Calculated properties

| Formula | Space group | System | Functional | Remark | Result |
|---|---|---|---|---|---|
| Ti$_4$PbSb | P$\bar{6}$m2 | - | LDA+SOC | - | density of states N(E) averaged over approximately E$_F$ ± 0.2 eV 1.202 states/eV per atom |
| HfZr$_2$N | Cmc2$_1$ | -3% (010) biaxial strain | PBEsol | - | density of states N(E) averaged over approximately E$_F$ ± 0.2 eV 0.664 states/eV per atom; elastic strain energy 27.62 meV/atom; mean in-plane normal stress in the tension-positive convention -8.696 GPa |
| Ta$_2$Ru$_5$Co | P4/mmm | - | vdW-DF2 | - | density of states N(E) averaged over approximately E$_F$ ± 0.2 eV 1.165 states/eV per atom |
| MnIrNiAl | Pmmm | - | PBEsol+SOC | - | density of states N(E) averaged over approximately E$_F$ ± 0.2 eV 0.450 states/eV per atom; maximum spin magnetic moment on a single atom 3.384 Bohr magnetons; maximum absolute site-resolved orbital moment m$_{orb}$ 0.034 Bohr magnetons |
| LuNi$_5$ | P6/mmm | uniaxial [0001] strain of +2% | HSE06 | doubtful: the run may have ended in a false, metastable or unconverged electronic or spin state | density of states N(E) averaged over approximately E$_F$ ± 0.2 eV 0.349 states/eV per atom; spin polarization ratio near the Fermi energy -32.11 %; maximum spin magnetic moment on a single atom 0.847 Bohr magnetons |
| Ni$_5$PdAl$_2$ | I4/mmm | - | PBEsol | - | density of states N(E) averaged over approximately E$_F$ ± 0.2 eV 0.877 states/eV per atom; spin polarization ratio near the Fermi energy -40.31 %; maximum spin magnetic moment on a single atom 0.287 Bohr magnetons |
| Y$_2$FeCo$_3$ | R$\bar{3}$m | - | PBEsol | - | density of states N(E) averaged over approximately E$_F$ ± 0.2 eV 1.083 states/eV per atom; spin polarization ratio near the Fermi energy -37.83 %; maximum spin magnetic moment on a single atom 2.172 Bohr magnetons; spin-orbit-induced magnetic anisotropy energy (positive for an easy axis) -0.116 meV/atom; K$_u$ -1.257 MJ/m³; μ$_{orb}$ of the most magnetic element 0.052 Bohr magnetons |
| MnCo$_4$Pd | P3m1 | - | r2SCAN | - | density of states N(E) averaged over approximately E$_F$ ± 0.2 eV 0.596 states/eV per atom; spin polarization ratio near the Fermi energy -56.31 %; maximum spin magnetic moment on a single atom 3.483 Bohr magnetons |